Calculated properties

formula  symmetry  theory  calculated band-gap energy [eV]  expt.
K$_{2}$S  Fm$\bar{3}$m, No. 225  DFT-HSE06  3.4  -
α-Sn$_{2}$Bi$_{2}$O$_{7}$  Cc, No. 9  DFT-r2SCAN  3.1  Sn2Bi2O7 (phase not stated): optical gap = 2.79 eV (powder, direct-transition Tauc plot, UV-vis diffuse reflectance)
Cd$_{15}$Hg$_{11}$Te$_{20}$Se$_{6}$  R3m, No. 160  DFT-HSE06  0.7  -
Sc3AlO6  R-3  DFT-HSE06  6.3  -